Relaxed structures from a DFT study of the gas-phase oxidative addition Ru(CH2CHCH2)2 + HI → RuH(CH2CHCH2)2I

They can include metastable forms and fragments. Learned potentials proposed many of the starting structures.

A free molecule (6 C, 11 H, 1 I and 1 Ru atoms, singlet), relaxed in ωB97X-D3(BJ):
19
pbc="F F F"
Ru -0.344 -0.265 -0.292
C -1.758 -0.799 1.298
H -1.875 -1.853 1.558
H -2.676 -0.29 0.987
C -0.696 -0.049 1.834
H 0.061 -0.506 2.478
C -0.467 1.213 1.227
H 0.403 1.809 1.52
H -1.335 1.801 0.894
C 1.774 0.081 -0.132
H 2.299 -0.857 -0.336
H 2.143 0.619 0.746
C 1.251 0.823 -1.227
H 1.114 1.907 -1.165
C 0.639 0.062 -2.24
H 1.046 -0.914 -2.515
H 0.045 0.558 -3.013
H 0.304 -1.574 0.133
I -1.926 -1.768 -1.756

The reactants' complex (6 C, 11 H, 1 I and 1 Ru atoms, singlet), relaxed in ωB97X-D3(BJ):
19
pbc="F F F"
Ru -0.453 0.079 -0.177
C 0.657 -1.225 -1.4
H 1.743 -1.163 -1.525
H 0.098 -1.232 -2.349
C 0.131 -1.944 -0.287
H 0.797 -2.308 0.503
C -1.276 -1.922 -0.09
H -1.698 -2.374 0.814
H -1.926 -1.99 -0.976
C 0.807 0.488 1.421
H 0.298 1.094 2.181
H 1.401 -0.331 1.845
C 1.309 1.125 0.233
H 2.205 0.743 -0.265
C 0.469 2.056 -0.421
H 0.764 2.414 -1.413
H -0.102 2.78 0.173
I -2.611 1.048 0.957
H -2.611 2.661 0.775
